formula & space group & system & theory & WF [eV] \\
\hline
Ti3InN & C2/m & (010) surface, 6.2 Å film & DFT-r2SCAN & 3.81 \\